## bare W(110) vs. amorphous Si₃N₄, NH₂ and NH densities 4.3 and 4.3 nm⁻², initial uptake of MoCl5 after the inhibitor (dimethylamino)dimethyl(octyl)silane (100 Pa; a full layer wherever it stays), precursor at 10 Pa
transition-state theory on optB88-vdW//r2SCAN+rVV10 (no better than guessing on published processes) results
remark: r2SCAN+rVV10 missed its lab check on sticking probabilities; first steps on ideal surfaces, not a film's selectivity; one patch of a glass that a learned potential made; the slab has a lower form; this approach missed its lab check on selectivity; uptake on Si3N4 may be too high; uptake on W(110) may be too high
log10 of the uptake rate on W(110) over that on Si3N4 (250 °C): 0.0